compound	space group	theory	remark	result
h-ScN	P63/mmc	PBEsol	-	CBM effective mass 0.33 m₀
Heusler AlNi₂Hf	Fm3̄m, no. 225	PET-OMAD-S (machine-learned potential)	without LO-TO splitting	highest phonon wavenumber at q = 0 (without LO–TO splitting) 283 cm⁻¹